{"formula": "the gas-phase reaction Si(OCH3)3(CH2CH2CH3) + SiF(OSiH3)3 → SiF(OCH3)2(CH2CH2CH3) + Si(OCH3)(OSiH3)3", "case": "second reactant: a molecular model of a fluoride; surface modeled: silica", "xc": "transition-state theory with Eckart tunneling on ωB97M-V//ωB97X-D3(BJ)", "remark": "not checked against measurements; part of the path wasn't followed, so the barrier may be higher", "log10 k at 100 °C (high-pressure limit, k in cm³ molecule⁻¹ s⁻¹)": -26.2, "log10 k at 200 °C (high-pressure limit, k in cm³ molecule⁻¹ s⁻¹)": -24.4, "log10 k at 300 °C (high-pressure limit, k in cm³ molecule⁻¹ s⁻¹)": -23.2, "log10 k at 400 °C (high-pressure limit, k in cm³ molecule⁻¹ s⁻¹)": -22.3}
{"formula": "the gas-phase ligand exchange TaI5 + Al(C2H5)3 → Ta(C2H5)I4 + Al(C2H5)2I", "xc": "transition-state theory with Eckart tunneling on PBE0-D3(BJ)//ωB97X-D3(BJ)", "remark": "not checked against measurements; overstated, as the saddle lies below the reactants", "log10 k at 100 °C (high-pressure limit, k in cm³ molecule⁻¹ s⁻¹)": -11.2, "log10 k at 200 °C (high-pressure limit, k in cm³ molecule⁻¹ s⁻¹)": -12.3, "log10 k at 300 °C (high-pressure limit, k in cm³ molecule⁻¹ s⁻¹)": -13.0, "log10 k at 400 °C (high-pressure limit, k in cm³ molecule⁻¹ s⁻¹)": -13.5}
{"formula": "gas-phase reaction SiCl(CH3)3 + Si(OH)(CH3)(OSiH3)2 → Si(CH3)(OSiH3)2(OSi(CH3)3) + HCl", "case": "second reactant: a molecular model of a silanol beside a methyl; surface modeled: a low-k organosilicate", "xc": "transition-state theory with Eckart tunneling on PBE0-D3(BJ)//ωB97X-D3(BJ)", "remark": "not checked against measurements", "log10 k at 100 °C (high-pressure limit, k in cm³ molecule⁻¹ s⁻¹)": -30.4, "log10 k at 200 °C (high-pressure limit, k in cm³ molecule⁻¹ s⁻¹)": -27.6, "log10 k at 300 °C (high-pressure limit, k in cm³ molecule⁻¹ s⁻¹)": -25.7, "log10 k at 400 °C (high-pressure limit, k in cm³ molecule⁻¹ s⁻¹)": -24.3}
{"formula": "the gas-phase reaction Al(CH3CH(CH3)O)(CH3)2 + SiH(OSiH3)3 → AlH(CH3CH(CH3)O)(CH3) + Si(CH3)(OSiH3)3", "case": "second reactant: a molecular model of a hydride; surface modeled: silica", "xc": "transition-state theory with Eckart tunneling on PBE0-D3(BJ)//ωB97X-D3(BJ)", "remark": "not checked against measurements", "log10 k at 100 °C (high-pressure limit, k in cm³ molecule⁻¹ s⁻¹)": -28.6, "log10 k at 200 °C (high-pressure limit, k in cm³ molecule⁻¹ s⁻¹)": -26.3, "log10 k at 300 °C (high-pressure limit, k in cm³ molecule⁻¹ s⁻¹)": -24.7, "log10 k at 400 °C (high-pressure limit, k in cm³ molecule⁻¹ s⁻¹)": -23.5}